Calculated properties

C2/m TaSb2(20-1) on I-42d SiO2(100) by r2SCAN+rVV10 (remark: this method failed a lab check: work of separation) => work of separation per unit area 0.40 J m-2